Simulation summary

Compound	Space group	System	Theory	Remark	Result
interstitial Co in amorphous GeS<sub>2</sub>	-	ensemble mean over amorphous models, lowest-energy site in each	DFT (r2SCAN)	not checked against measurements; a learned potential made the glass; the guest binds to a flaw of the glass in some cells; charge or spin leaves the guest in some cells	donor level (+/0) above E<sub>v</sub> 0.08 eV
W(110) covered by a half-monolayer O adlayer in threefold hollows, (2×1) periodicity	-	recoil ejection of W from the surface, one trajectory following a 14.23 eV push of W directly away from the surface along its normal, 10 W-W and 2 W-O bonds holding it, 1.14 Å beneath the uppermost atom, 1.13 nm² cell at 0 K	r²SCAN molecular dynamics	-	PE gain (t = 14.84 fs) 1.73 eV; PE gain (t = 27.92 fs) 3.28 eV; PE gain (t = 44.95 fs) 5.20 eV; PE gain (t = 62.92 fs) 5.87 eV; PE gain (t = 80.92 fs) 7.74 eV; PE gain (t = 104.92 fs) 10.05 eV
AlN	-	complex formed by aluminum-site calcium and the hydrogen interstitial (Ca<sub>Al</sub>–H<sub>i</sub>), charge +1, C1 symmetry, local vibrational mode: the highest of 3, mainly a stretch of N-H	DFT (r2SCAN)	-	wave number within the harmonic approximation 3339 cm^-1; ω<sub>harm</sub> (defect H → D) 2436 cm^-1; mode wavenumber in the harmonic approximation (one N 1.02 Å from the defect's H labelled as ¹⁵N rather than ¹⁴N) 3332 cm^-1
P adsorbed on Ru(10-11)	-	phosphorus coverage of 1.5 nm⁻², most stable position	r²SCAN+rVV10 on rescaled rev-vdW-DF2 geometries	the same calculation in rev-vdW-DF2 missed its lab check on pure metals	P chemisorption energy (gas ref. PH<sub>3</sub> − 3/2 H<sub>2</sub>, exothermic negative) -3.10 eV
an In vacancy near the interface of pseudomorphic In0.5Ga0.5As on InP(001)	-	2.2 Å into the In0.5Ga0.5As from interface 1, at a site bonded to 4 As	HISS	one site in one model; the defect moves or rebonds away from this site; the same calculation in HSE06 missed its lab check	effective Hubbard correlation energy U of the defect at charge +2 -0.59 eV
Sn_6 supported on β-Si<sub>3</sub>N<sub>4</sub> (10-10) with 4.5 NH<sub>2</sub> per nm² and 4.5 NH per nm²	-	most stable structure located, not reacted with the substrate	r²SCAN+rVV10	this method missed its lab check; may include a change of the surface itself	energy gain per atom on clustering of isolated adatoms (positive if clustering is favourable) 1.43 eV; ΔE for detaching one adatom to infinite separation on the surface 1.81 eV
bare Cu<sub>2</sub>O (111) substrate	-	surface Cu atom (bonded to O, and to I of the adsorbate; 0.6 Å below the adsorbate-free surface's top heavy atom; one of 2 alike) beside reacted SiH2I2 (split into H2ISi (on Cu and O) and I (on Cu)), adsorption density 0.81 nm⁻²	r²SCAN+rVV10	another termination may be more stable; the surface is metastable, as it has a lower form; includes a rearrangement of the slab; other products may be lower	bond distance R(Cu–O) 1.88 Å; Cu–I(ads) bond length 2.47 Å
surface step SiH<sub>3</sub>OC(CH<sub>3</sub>)(CHC(CH<sub>3</sub>)(O))* → H* + SiH<sub>2</sub>OC(CH<sub>3</sub>)(CHC(CH<sub>3</sub>)(O))* on Ni/Si-terminated NiSi (010) (cell setting b < a < c)	-	-	harmonic transition-state theory on r²SCAN+rVV10//rev-vdW-DF2	the same calculation in rev-vdW-DF2 missed its lab check on barriers; the barrier may be too low, as DFT didn't follow the whole path	lg(k<sub>rev</sub>/s⁻¹) at 300 °C, site-normalised, unit coverages 5.1; log10 γ at 300 °C, γ = reaction probability per gas-surface collision 0.0
clean AlSb(110)	-	neutral As atom on Sb's site, 1.61 nm² cell	r²SCAN+rVV10	this method missed its lab check	segregation energy from the sixth atomic layer to the top atomic layer, negative if favourable 0.11 eV; energy change on moving the atom from the sixth layer to the second layer -0.04 eV; segregation energy from the sixth atomic layer to the third atomic layer, negative if favourable 0.05 eV; energy of the atom in the fourth layer relative to the sixth layer 0.00 eV
hydroxylated hexagonal La2O3(0001), with 10.0 OH per nm²	-	surface O atom (bonded to 2 La, and to Zr of the adsorbate; 0.1 Å below the adsorbate-free surface's top heavy atom) beside the adsorbed product of the step O-H* + O-Zr(C5H5)(NMe2)2* → (O)2Zr(C5H5)(NMe2)* + HNMe2 (earlier: ZrCp(NMe2)3 binds at O-H and loses NMe2 as HNMe2), coverage 0.83 per nm²	r²SCAN on r²SCAN+rVV10 geometries	one of several forms of this termination; the surface is metastable, as it has a lower form; the product may have lower forms; a little less sure, as it converged slowly	QTAIM charge of O in the presence of the core hole, including the hole's charge -0.80 e
(100) surface of TiN, initially bare, with 16.8 hydrogen atoms added per square nanometer	-	recoil ejection of NH3 from the surface, 0.71 nm² cell, 0 K, initial velocity along the outward normal given to the whole NH<sub>3</sub> unit, which is anchored by 1 N-Ti bond and whose N sits 0.49 Å below the top atom	DFT (r2SCAN)	-	pre-recoil N–Ti bond distance between the kicked species and the surface 2.21 Å; mean N-H bond length within the group before the kick 1.02 Å; total Bader charge of the group before recoil 0.05 e; net atomic charge from Bader analysis of the N atom about to be kicked -1.36 e; average net atomic charge (Bader) per Ti atom bonded to it before the recoil is applied 1.76 e
CdTe	-	complex formed by cadmium-site sodium and the hydrogen interstitial (Na<sub>Cd</sub>–H<sub>i</sub>), charge 0, C3v symmetry, local vibrational mode: the 3rd highest of 4, 2-fold degenerate	DFT (r2SCAN)	-	proportion of the vibrational mode's kinetic energy localised on the sodium of the defect 0.75; squared amplitude of the normalized mass-weighted eigenvector on a Te atom 3.00 Å from the defect Na, largest of 3 such values 0.05; fraction of the mode's kinetic energy on a Te atom 3.00 Å from the defect's Na atom (2nd largest fraction among 3 such atoms) 0.05; kinetic energy fraction of the mode localised on the 3rd largest contributor of the 3 Te neighbours at 3.00 Å from the defect Na 0.05; squared amplitude of the normalized mass-weighted eigenvector on a Cd atom 3.23 Å from the defect Na, largest of 3 such values 0.03; fraction of the mode's kinetic energy on a Cd atom 3.23 Å from the defect's Na atom (2nd largest fraction among 3 such atoms) 0.03
hydroxylated wurtzite ZnO(0001), with 5.6 bridging OH per nm²	-	N atom (in C4H13N2Si; bonded to 2 C and Si; one of 2 alike) of the adsorbed product of the step O-H* + SiH(NMe2)3 → O-SiH(NMe2)2* + HNMe2, coverage 0.92 per nm²	r²SCAN ΔSCF on r²SCAN+rVV10 geometries	its lab check passed, but had no case like this; the slab has an unscreened polarization field; the slab's own field lowers the top's lines by roughly 0.2 eV against the substrate's; the product may have lower forms	binding energy E<sub>b</sub> of the nitrogen 1s level with respect to the vacuum level of the surface without adsorbates (calibrated to one measured line) 402.29 eV
adsorbate-free Rh(111)	-	Br atom (bonded to Si) of intact adsorbed SiBr4, adsorption density 1.01 nm⁻²	r²SCAN ΔSCF on r²SCAN+rVV10 geometries	not checked against measurements; at best metastable, as a reacted form is lower	Br 3d5/2 BE shift, initial-state part (adsorbate-free surface WF added, reference: Br bonded to Si in gas-phase SiBr<sub>4</sub>) 1.24 eV
encounter complex of Nb(CH<sub>3</sub>)<sub>3</sub>Cl<sub>2</sub> and SiF<sub>2</sub> preceding the gas-phase insertion that yields Nb(SiF<sub>2</sub>CH<sub>3</sub>)(CH<sub>3</sub>)<sub>2</sub>Cl<sub>2</sub>	-	spin multiplicity 1	ωB97X-D3(BJ)	-	scissile Nb–C bond distance 2.13 Å; Mayer bond order of the Nb–C bond broken in the reaction 1.15; d(Nb–Si) for the bond formed by the reaction 3.87 Å; Nb-Si Mayer bond order (bond formed by the reaction) 0.05; d(Si–C) for the bond formed by the reaction 3.80 Å; Si-C Mayer bond order (bond formed by the reaction) 0.00
dissociation step Mo(NH<sub>3</sub>)(PF<sub>3</sub>)<sub>3</sub>(ad) → Mo(PF<sub>3</sub>)<sub>3</sub>(ad) + NH<sub>3</sub>(ad) on β-Mo<sub>2</sub>N(001) with mixed Mo/N termination	-	-	harmonic transition-state theory on optB88-vdW//rev-vdW-DF2	the same calculation in rev-vdW-DF2 missed its lab check on barriers	log10 of the rate constant of the forward reaction in s⁻¹ at 200 °C 12.9; log10 of the rate constant of the forward reaction in s⁻¹ at 300 °C 13.0; log10 of the rate constant of the forward reaction in s⁻¹ at 400 °C 13.0
ordered Hf<sub>0.5</sub>Zr<sub>0.5</sub>O<sub>2</sub>	Pc	complex formed by hafnium-site magnesium and the hydrogen interstitial (Mg<sub>Hf</sub>–H<sub>i</sub>), total magnetic moment 1 μB for q = -2 and 0 μB for q = -3	DD-r²SCAN	one charge is never the lowest (negative U); a lower electronic state was found; the pair isn't bound at some charges; one vibration describes it poorly; the host also self-traps holes; such values missed their lab check	emission bandwidth at 0 K for hole capture by a center of charge -3 0.52 eV
clean GaAs(001) with the β2(2×4) reconstruction	-	reaction AsH2C(CH3)3(g) → AsHC(CH3)3* + H* (dissociative adsorption) at the two atoms of one dimer (bare As and bare As), topmost dimer, cell area 2.55 nm²	r²SCAN+rVV10	the adsorbed state is at another site	ZPE contribution to the surface reaction barrier E<sub>a</sub>, referenced to the adsorbed reactant -0.08 eV; change in zero-point energy on adsorption, before reaction 0.01 eV
a-In–Ga–Zn–O with cation ratio In:Ga:Zn = 1:3:6	-	Ga atom (neighbours O at 1.80, 1.80 and 1.83 Å; H at 1.69 Å; nearest metal Ga at 3.04 Å; 1.69 Å from the defect) at an O vacancy holding two H (charge +2; as one H on metal and a hydroxyl; the missing O was bonded to 2 Ga and 1 Zn; nearest metals Ga at 1.8 Å, Ga at 1.9 Å, Zn at 2.6 Å, Zn at 3.2 Å and Ga at 3.4 Å)	DFT (r2SCAN)	not checked against measurements; a learned potential made the glass; without the cell's charged background, about 0.2 eV higher per unit of positive charge; with the core hole its sign may differ	ΔE<sub>B</sub>(Ga 1s, initial state) with respect to the pristine-film Ga average 0.38 eV; initial-state chemical shift of the Ga 1s XPS binding energy from the same atom's defect-free value 0.85 eV
the reaction PH3* → PH2* + H* on Si-terminated hexagonal MoSi2(10-11)	-	-	harmonic transition-state theory on RPBE//rev-vdW-DF2	-	log10 of the rate constant of the forward reaction in s⁻¹ at 200 °C 8.4; log10 of the rate constant of the forward reaction in s⁻¹ at 300 °C 9.2; log10 of the rate constant of the forward reaction in s⁻¹ at 400 °C 9.7; log10 γ at 300 °C, γ = reaction probability per gas-surface collision -4.3
Mo3Si	Pm-3n	Br migration by the interstitial mechanism, under 1 bar each of HBr and H2, as if the solution stayed dilute and no compound formed	PBEsol + harmonic transition-state theory on rescaled r²SCAN geometries and vibrations	not checked against measurements; the small cell strains the interstitial, raising its energy; the small cell strains the saddle, raising its energy	log10 permeability in atoms/(m·s) at 100 °C -120.1; log10 permeability in atoms/(m·s) at 400 °C -59.2; log10 permeability in atoms/(m·s) at 800 °C -30.9
Ge(111), with one H on each top Ge atom	-	etch step (*Ge)SiH2Cl + H2O(g) → *GeH + SiH2Cl(OH)(g) (H2O breaking the last Si-Ge back bond), 1.25 nm² cell	HSE06-D3(BJ)//r²SCAN+rVV10	its k-points omit Γ, so the gap may be too wide	vacuum-aligned lowest unoccupied level of the product slab, free of gaseous products -3.05 eV
low quartz (SiO<sub>2</sub>)	-	complex formed by silicon-site hafnium and the potassium interstitial (Hf<sub>Si</sub>–K<sub>i</sub>), net charge +1 e	DFT (r2SCAN)	such values missed their lab check	initial-state O 1s core-level shift ΔE<sub>B</sub> with respect to the perfect crystal for the atom at 4.4 Å from the defect centre 1.14 eV; initial-state O 1s core-level shift ΔE<sub>B</sub> with respect to the perfect crystal for the atom at 5.0 Å from the defect centre 0.92 eV
hexagonal BN	-	complex formed by boron-site carbon and nitrogen-site carbon (CB–CN), at the measured lattice, charge +1, spin 1/2, about C2v symmetry, nucleus: N with 3 B at 1.43 to 1.46 Å, 4.28 Å from the atom with the most spin	hybrid DFT (HSE06)	-	smallest-magnitude principal value of the ¹⁴N hyperfine tensor -0.10 MHz; nitrogen-14 hyperfine interaction tensor eigenvalue with the middle absolute value -0.27 MHz; A(¹⁴N) principal value (largest in magnitude) 3.95 MHz; core-polarization contribution to the ¹⁴N isotropic hyperfine coupling constant -1.44 MHz
initially adsorbate-free Al(100) slab with O added at an areal density of 0.8 nm⁻²	-	recoil ejection of O from the surface, topmost O, bonded to 3 Al atoms of the slab, initial velocity along the outward normal, 1.27 nm² supercell, T = 0 K	RPBE on r²SCAN geometries	the same calculation in r2SCAN missed its lab check on differences between elements' cohesive energies	energy required to fully detach neutral O without re-optimisation of any atomic positions 6.87 eV
GaN	-	complex formed by gallium-site beryllium and gallium-site manganese (BeGa–MnGa), charge +1, spin 1, about Cs symmetry, nucleus: Ga with 4 N at 1.93 to 2.03 Å, 3.22 Å from the atom with the most spin, mean of 2 alike	hybrid DFT (HSE06)	the isotropic part lacks core polarization	⁶⁹Ga principal hyperfine coupling constant (smallest in magnitude) 21.3 MHz; intermediate-magnitude principal value of the ⁶⁹Ga hyperfine tensor 21.4 MHz; ⁶⁹Ga principal hyperfine coupling constant (largest in magnitude) 25.5 MHz
4H-SiC	-	silicon-site tantalum (TaSi), 4H polytype, charge -1, spin 1, on the quasi-cubic site of Si, about C3v symmetry, nucleus: Si with 4 C at 1.84 to 1.92 Å, 2.89 Å from the atom with the most spin, mean of 3 alike	r²SCAN on HSE06 geometries	-	Voronoi spin population of the atom 0.053 electrons
interstitial Ge in amorphous Ta<sub>2</sub>O<sub>5</sub>	-	ensemble mean over amorphous models, lowest-energy site in each	DFT (r2SCAN)	not checked against measurements; a learned potential made the glass	transition level (2+/0) above E<sub>v</sub> 3.25 eV
H-terminated Si<sub>0.5</sub>Ge<sub>0.5</sub>(100)-(2×1) (one H per dimer atom) after adsorption of 13.1 O atoms/nm²	-	1.23 nm² surface cell	r²SCAN+rVV10	a rebuilt layer, which a real surface needn't reach; one random arrangement of the alloy	average Bader charge, before surface modification, on surface Ge atoms that receive 1 added O 0.11 e
the gas-phase reaction Sc(OAc)3 → Sc(OAc)2 + OAc	-	-	CCSD(T)//PBE0-D3(BJ)	not checked against measurements; the program warned about an electronic state	BDE_298 586.8 kJ/mol
H-covered diamond(111)	-	neutral As atom on C's site, 0.88 nm² cell	r²SCAN+rVV10	a carrier lies partly on the slab's underside	mean As–host bond distance, layer 1, with the site's H absent 1.89 Å
β-Ga2O3	C2/m	S on O's site next to a vacancy of Ga, on the Ga site with 4 O neighbours at a mean 1.84 Å and the O site with 3 Ga neighbours at a mean 1.87 Å, net spin 1 μB at charge +2 and 0 μB at charge +1, in a metastable form at charge +1	DD-r²SCAN	it has rearranged away from the named sites; one charge is never the lowest (negative U); the same atoms are lower as another defect; from an extrapolated curve; such barriers missed their lab check, and real ones can be far lower	classical barrier for electron capture at charge state +2 (configuration-coordinate diagram) 0.01 eV